DFT results

| compound | symmetry | system | method | remark | net μ<sub>spin</sub> per cell [μ_B] | largest atomic spin magnetic moment [μ_B] |
|---|---|---|---|---|---|---|
| In4S2SeTe | P3m1 | Bi_Te center, -1.5% biaxial strain in the (0001) plane (indexed on the ordered cell), 1 in 4 | DFT-LDA | doubtful: the moment doesn't fit the electron count, so bands are partly filled on this k-mesh | 0.556 | 0.187 |
| InGaAlN<sub>3</sub> | Imm2, no. 44 | cadmium incorporated on the indium sublattice, 1 in 5 | DFT (PBEsol) | - | 0.912 | 0.141 |
| GeSi<sub>2</sub>N<sub>4</sub> | Pm, no. 6 | neutral vacant silicon site (site 4 of 4), 28-atom cell | DFT (PBEsol) | doubtful: the moment doesn't fit the electron count, so bands are partly filled on this k-mesh | 2.99 | 0.580 |
| BiSbS3 | - | neutral Sb vacancy in a sheet, 20-atom cell | r2SCAN meta-GGA | - | 1 | 0.162 |